Q: What does DFT (LDA) give for NbRu3O8 (C2/m) (at 5 GPa)?
A: The density of states within about 0.4 eV of the Fermi level is 0.657 states/eV per atom.

Task: estimate the DFT (LDA) result for MnFe2Ni8 (C2/m).
Answer: density of states within about 0.4 eV of the Fermi level 1.228 states/eV per atom, spin polarisation near the Fermi level -21.98 % and largest spin moment on one atom 2.923 μB